Calculated properties

monoclinic GdV(PO4)2 in C2, T = 600 K
functional: r2SCAN+U
lattice thermal conductivity along the a axis: 1.7 W m⁻¹ K⁻¹
b-direction phonon thermal conductivity kph: 2.3 W m⁻¹ K⁻¹
c-axis lattice thermal conductivity: 1.9 W m⁻¹ K⁻¹

triclinic V9S8 in P1
functional: HSE06 hybrid DFT
high-frequency dielectric constant: 15.8
refractive index: 3.98
optical birefringence: 1.840
normal-incidence reflectivity from ε∞: 0.358
αe: 55.7 Å³ per formula unit